Simulation summary

[DFT (PBE)] PtPdSe4 in P2/m (remark: doubtful: it includes the strain energy of another functional's geometry): heat of formation = -0.3 eV atom⁻¹
[DFT (PBE)] tetragonal TbMn9Si4 in I4/mcm: heat of formation = -0.4 eV atom⁻¹
[DFT-LDA] trigonal TaNBr in P-3m1: heat of formation = -0.8 eV atom⁻¹
[rVV10] rhombohedral Zr2Si4C5 in R-3m: heat of formation = -0.2 eV atom⁻¹
[DFT (PBE)] tetragonal MnNiCo2 in P4mm: heat of formation = 0.0 eV atom⁻¹
[WC] orthorhombic Hg3SeTe2 in C222_1: heat of formation = -0.2 eV atom⁻¹
[PET-MAD-S 1.6 (machine-learned potential)] monoclinic GaY2BSb4 in Pm: heat of formation = -0.4 eV atom⁻¹
[DFT (PBE)] monoclinic CdSnSi2O7 in C2 (remark: doubtful: it includes the strain energy of another functional's geometry): heat of formation = -2.1 eV atom⁻¹
[MS2] orthorhombic HAlSe2 in Pnma (remark: doubtful: it includes the strain energy of another functional's geometry): heat of formation = -0.6 eV atom⁻¹
[MACE-MPA-0 (machine-learned potential)] orthorhombic MgRuO3 in Pnma: heat of formation = -1.7 eV atom⁻¹
[DFT (PBEsol)] SnTi3Se8 in P-4: heat of formation = -0.7 eV atom⁻¹
[DFT (r2SCAN)] hexagonal Ta2ZrN3 in P-62m: heat of formation = -1.4 eV atom⁻¹
[RPBE] tetragonal Sr2BiNbO6 in P4/mmm (remark: doubtful: it includes the strain energy of another functional's geometry): heat of formation = -2.1 eV atom⁻¹
[DFT (r2SCAN)] Rb5NaSe3 in P-62m (remark: doubtful: it includes the strain energy of another functional's geometry): heat of formation = -1.1 eV atom⁻¹
[WC] CuAg2TeS3I in Cm (remark: doubtful: it includes the strain energy of another functional's geometry): heat of formation = -0.1 eV atom⁻¹
[DFT (PBE)] tetragonal BaSrZr2O6 in P4/mmm: heat of formation = -3.3 eV atom⁻¹
[DFT (PBE)] cubic Ni6MnSe8 in Fm-3m: heat of formation = -0.2 eV atom⁻¹
[PBE+D3(BJ)] trigonal Ga4TeSe2S in P3m1: heat of formation = -0.5 eV atom⁻¹
[r²SCAN+rVV10] MoVP2Br2 in P-6m2: heat of formation = -0.2 eV atom⁻¹
[DFT-LDA] lacunar spinel V4GaS8 in F-43m (remark: doubtful: it includes the strain energy of another functional's geometry): heat of formation = -1.1 eV atom⁻¹
[DFT (PBEsol)] HfTiS6, free-standing 2D crystal: heat of formation = -1.2 eV atom⁻¹
[SevenNet-0+D3(BJ) (machine-learned potential)] ferroelectric LiNbO3 in R3c: heat of formation = -2.5 eV atom⁻¹; vs observed: formation enthalpy -1338 kJ/mol
[DFT (PBEsol)] rhombohedral Li2I3 in R-3c: heat of formation = -1.0 eV atom⁻¹
[MACE-MPA-0 (machine-learned potential)] hexagonal YC6 in P6_3/mmc: heat of formation = -0.1 eV atom⁻¹